Crystal  Symmetry  System  Method  Remark  E$_{surf}$ [J/m²]
Fe1 Se2 Tl1  No. 12  (100) slab, 10.3 Å thin film  SevenNet-l3i5 (machine-learned potential)  not the ground state  0.1
Al1 H1 Si1 Sr1  No. 156  (11$\bar{2}$0) slab, 4.2 Å thin film  r²SCAN  -  1.0
Ag8 In1  No. 139  (100) slab, 17.3 Å thin film  HSEsol  doubtful: it includes the strain energy of another functional's geometry  1.1
Cu1 S2 Y1  No. 19  (001) slab, 12.4 Å thin film  GGA-PBEsol  -  0.6
B2 La1 Ru2  No. 70  (010) slab, 6.8 Å thin film  HSE  doubtful: it includes the strain energy of another functional's geometry  2.1
Ca4Mg  I4/m  (101) surface, 11.1 Å film  GGA-PBEsol  -  0.7
ordered Ta$_{0.5}$Nb$_{0.5}$C  No. 160  (11$\bar{2}$0) slab, 9.3 Å thin film  HSE12s+SOC  doubtful: it includes the strain energy of another functional's geometry  3.7
Ru1 Se4 W2  No. 2  (001) slab, 13.4 Å thin film  GGA-PBEsol  -  0.3
RbSnCl3  Amm2  (010) surface, 7.6 Å film  rev-vdW-DF2  doubtful: it includes the strain energy of another functional's geometry  0.1
Mg1 Rh1 Zr2  No. 99  (110) slab, 4.6 Å thin film  GGA-PBEsol  -  1.6
C1 Hf4 N1  No. 109  (110) slab, 10.7 Å thin film  GGA-PBEsol  -  2.8
Ba2 Bi1 Li2 Sb1  No. 187  (11$\bar{2}$0) slab, 9.8 Å thin film  r²SCAN+D4  doubtful: it includes the strain energy of another functional's geometry  0.7